[rev-vdW-DF2] cyclo[CH2CHCHCHCHCH] adsorbed on Rh(111) precovered with 7.9 CO per nm², 1.01 nm² cell: shortest bond from adsorbate C to surface Rh = 2.16 Å, longest C-C bond length within the adsorbate = 1.50 Å